DFT results

Crystal & Symmetry & Case & Functional & Calculated E$_g$^dir [eV] \\
\hline
rhombohedral SnCdRb$_2$Cl$_6$ & R$\bar{3}$ & (10$\bar{1}$0) surface plane, 8.7 Å slab & LDA & 2.930 \\